First-principles data

- monoclinic AsC2P3V4 (Pm, monoclinic): BEEF-vdW computed band gap 0.0 eV
- orthorhombic InLaOTe2 (Aem2, orthorhombic): GW (G0W0@PBE) computed band gap 0.6 eV
- AlAs (P42/mnm): LDA computed band gap 1.3 eV [expt.: AlAs (cubic, F-43m): band gap 2.16 eV (indirect)]
- hexagonal AgLuSn (P6_3mc, hexagonal): HSE12 computed band gap 0.0 eV
- monoclinic AsCdIn2P3Si (Cm, monoclinic): HSE06 computed band gap 1.7 eV
- rhombohedral boron phosphide (BP) (R-3m, rhombohedral): QSGW computed band gap 1.6 eV [expt.: BP (zinc blende, F-43m): band gap 2.0 eV]
- orthorhombic BaCuSe3Y (Cmcm, orthorhombic): r2SCAN+D3(BJ) computed band gap 1.2 eV
- tetragonal Cs4GaI5 (I4, tetragonal): r2SCAN0 computed band gap 4.9 eV
- tetragonal Al3GdSn (I4mm, tetragonal), at the lattice parameters of GdGaAl3: HSE03 computed band gap 0.0 eV
- cubic AsNiSc (F-43m, cubic), under biaxial strain of -1.5% in the (001) plane: HLE17 computed band gap 0.3 eV
- Ga2Al3As5 (Cm), -1.6% uniaxial strain along [100]: HSE03 computed band gap 1.8 eV
- tetragonal Pd4Se (P-42_1c, tetragonal), biaxially strained by -3% in the (001) plane, cell otherwise fixed: r2SCAN+SOC computed band gap 0.0 eV [expt.: unstrained Pd4Se (P-421c): band gap 0 eV (a metal, no gap)]